Formula	System	Theory	Remark	Result
hydroxylated α-cristobalite SiO2(101) (4.9 OH/nm², single silanols)	etch step (*O)2Si(OH)2 + HCOOH(g) → (*O)Si(OCHO)(OH)2 + *OH (HCOOH breaking the Si-O back bond; once the site has reacted with 1 H2O), cell area 1.63 nm²	transition-state theory on rev-vdW-DF2//r2SCAN+rVV10	r2SCAN+rVV10 missed its lab check on barriers	log10 of the rate of crossing the barrier in s⁻¹ (from the gas at 1 Torr, per free site, 250 °C) -5.6; log10 of the rate of crossing the barrier in s⁻¹ (from the gas at 1 Torr, per free site, 600 °C) -3.2; log10 of the rate constant of crossing the barrier in s⁻¹ (from the adsorbed state, 25 °C) -10.8; log10 of the rate constant of crossing the barrier in s⁻¹ (from the adsorbed state, 250 °C) -1.0; log10 of the rate constant of crossing the barrier in s⁻¹ (from the adsorbed state, 600 °C) 4.2
Si(100)(2×1)-Cl, one Cl atop each dimer atom	etch step (*Ge)(*Si)(*SiCl)SiCl + HCl(g) → (*Ge)(*Si)SiCl2 + *SiHCl (HCl breaking the Si-Si dimer bond; Ge in place of one of the site's Si neighbours), 1.18 nm² supercell	transition-state theory on RPBE//r2SCAN+rVV10	r2SCAN+rVV10 missed its lab check on barriers; a lower path may exist	log10 of the rate of crossing the barrier in s⁻¹ (from the gas at 1 Torr, per free site, 25 °C) -36.5; log10 of the rate of crossing the barrier in s⁻¹ (from the gas at 1 Torr, per free site, 250 °C) -19.7; log10 of the rate of crossing the barrier in s⁻¹ (from the gas at 1 Torr, per free site, 600 °C) -10.7